Computed values

Ir3Si/Al2O3 stack; r2SCAN with HSE06 band edges (remark: a learned potential made the glass; doubtful); p-type barrier height 3.521 eV
amorphous Ti0.8La0.2O1.9 on 4H-SiC; r2SCAN with hybrid band edges (remark: a learned potential made the glass); VBO (barrier for holes) 1.97 eV
GaN with an Y0.7Mg0.3O1.35 overlayer; r2SCAN with hybrid band edges (remark: a learned potential made the glass); VBO (barrier for holes) 1.123 eV
Hf3Ca/SiO2 stack; r2SCAN with HSE06 band edges (remark: a learned potential made the glass; doubtful); p-type barrier height 6.208 eV